Computed values

crystal & symmetry & theory & result \\
\hline
CdHg3ZnSTe4 & Cm & Stillinger-Weber (force field) & G$_H$ 17.70 GPa; VRH Young's modulus 47.26 GPa; largest normal-mode wavenumber at the simulation cell's Brillouin-zone center 395.2 cm-1; energy relative to the composition-weighted average of Cd$_4$ZnSTe$_4$ and Hg$_4$ZnSTe$_4$ in their Cm forms -7.603 meV per atom; Poisson's ratio ν$_H$ in the Hill approximation 0.335; v$_L$ (polycrystal) 3.155 km s⁻¹ \\
CaGa2Sb2O7 & R32 & MACE-MPA-0 (machine-learned potential) & G$_H$ 17.19 GPa; VRH Young's modulus 46.69 GPa; C11 100.8 GPa; C12 74.26 GPa; C13 18.03 GPa; C33 87.56 GPa \\
Zr$_6$Ag$_3$Al$_2$In & Cmmm & PET-MAD-S 1.6 (machine-learned potential) & G$_H$ 35.94 GPa; VRH Young's modulus 96.43 GPa; largest normal-mode wavenumber at the simulation cell's Brillouin-zone center 295.9 cm-1; energy relative to the composition-weighted average of Zr$_2$AgAl and Zr$_2$AgIn in their P4/mmm forms 10.63 meV per atom; Poisson's ratio ν$_H$ in the Hill approximation 0.341; v$_L$ (polycrystal) 4.542 km s⁻¹ \\
Pt$_7$In & Fm$\bar{3}$m & PET-MAD-S 1.6 (machine-learned potential) & G$_H$ 46.69 GPa; VRH Young's modulus 130.2 GPa; C11 253.0 GPa; C12 181.8 GPa; C44 55.96 GPa; Poisson's ratio ν$_H$ in the Hill approximation 0.394 \\